Computed values

At the RPBE-D3//r2SCAN+rVV10 level, SiH₄ on the chlorinated monoclinic HfO₂ (1̄11) surface (Cl: 2.3 terminal, 6.9 bridging per nm²) (not dissociated, surface concentration 0.76E14 cm-2) (remark: not checked against measurements) shows an adsorption energy (negative if bound) of -0.20 eV.